Computed values

La4O4Se3 (Amm2, #38), electron carriers by r2SCAN + SOC -> thermoelectric power (TEP) at 900 K with doping of 1e+18 per cubic centimetre -659 μV K⁻¹, thermoelectric power (TEP) at 900 K with doping of 1e+19 per cubic centimetre -461 μV K⁻¹, thermoelectric power (TEP) at 900 K with doping of 1e+20 per cubic centimetre -269 μV K⁻¹, thermoelectric power (TEP) at 900 K with doping of 1e+21 per cubic centimetre -96 μV K⁻¹
BiInS2 (R-3m, #166), electron carriers by r2SCAN + SOC (remark: The undoped crystal's own electrons and holes change the coefficient by 10 μV/K or more up to 10²¹ per cm³ at 300 K, up to 10²¹ at 600 K and up to 10²¹ at 900 K, and the second set's often at heavier doping and lower temperature too. Those values hang on the overlap, and on giving electrons and holes the same relaxation time. r2SCAN can close a real gap. HSE06 gives these bands no gap) -> thermoelectric power (TEP) at 900 K with doping of 1e+18 per cubic centimetre -5 μV K⁻¹, thermoelectric power (TEP) at 900 K with doping of 1e+19 per cubic centimetre -5 μV K⁻¹, thermoelectric power (TEP) at 900 K with doping of 1e+20 per cubic centimetre -5 μV K⁻¹, thermoelectric power (TEP) at 900 K with doping of 1e+21 per cubic centimetre -4 μV K⁻¹